DFT results

DFT-r2SCAN gives Mg2HfTi2N5 (space group No. 71) an E_f of -1.63 eV/atom. DFT-r2SCAN gives Sc2OsAl (space group P4/mmm) an E_f of -0.56 eV/atom. r2SCAN+rVV10 gives Cu2ZnSnTe2Se2 (space group No. 1) an E_f of -0.35 eV/atom. HSE06+D3 gives AgGaTeSe (space group No. 24) a calculated smallest valence-to-conduction band separation at the same k-point of 1.42 eV, a calculated Eg^SOC of 1.24 eV, a crystallographic density Dx of 6.02 g/cm3 and a formation energy ΔEcp relative to the most competing phases of 20 meV atom⁻¹. r2SCAN+rVV10 gives BiInS2 (space group No. 11) an E_f of -0.56 eV/atom. PET-MAD, by classical dynamics at 300 K predicts that C49 ZrSi2 (temperature: 1600) has a linear CTE at room temperature (MD, universal potential) of 11.0 ppm/K. DFT-r2SCAN predicts that Fe2Al(11-2) (space group No. 12) has a WF of 4.56 eV. DFT-r2SCAN predicts that ThZn12(112) (space group No. 139) has a surface energy γ of 1.11 J m-2. DFT-HSE06 gives BaSrO2 (space group No. 166) a HSE06 Fermi surface complexity factor for electrons of 3.5, a smallest principal electron effective mass (HSE06) of 0.50 m_0, a maximum eigenvalue of the electron effective mass tensor at the HSE06 level of 0.55 m_0, an assured electron complexity factor (HSE06) of 3.5, an assured electron density-of-states effective mass (HSE06) of 1.20 m_0 and a minimum vertical separation between the two lowest conduction bands near the CBM (HSE06, up to 5 eV) of 3.32 eV. r2SCAN+rVV10 gives Ca3RhSb2 (space group Pnma) a calculated band gap of 0.00 eV. DFT-r2SCAN predicts that Ho4Ni10In21 (space group C2/m) (remark: 4f moments left out) has a net magnetization of 0.00 Bohr magnetons per atom. r2SCAN+U gives Ca3Fe2Zr2SiO12 (space group No. 142) a largest atomic magnetic moment of 3.78 μB, a μ0M of 0.00 T and a lowest energy among non-FM spin configurations, referenced to FM of -14 meV per magnetic atom.